* HfW2N3 in No. 164: PET-OMAD-S (machine-learned potential) (remark: without LO-TO splitting) top optical phonon 627 cm-1
* LiPdGaCl6 in P-31c: PET-MAD-S 1.6 (machine-learned potential) (remark: without LO-TO splitting) top optical phonon 293 cm-1